[LDA] YCuS2O8 (space group Amm2, No. 38): formation energy = -2.07 eV/atom
[PBE] hafnium zirconium carbide HfZr3C4 (space group C2/m, No. 12), ε_biax = +3% in the (010) plane: computed energy gap = 0.00 eV
[PET-MAD-S 1.6+D3(BJ) (machine-learned potential)] gallium aluminum oxide Ga3AlO6 (space group Cm, No. 8): mean atomic volume = 10.1 Å3/atom
[LDA] tetradymite-type Sb2SeTe2 (space group R-3m), -2% biaxial strain in the (0001) plane: E_strained − E_unstrained = 6.745 meV/atom, average in-plane stress (tensile positive) = -1.832 GPa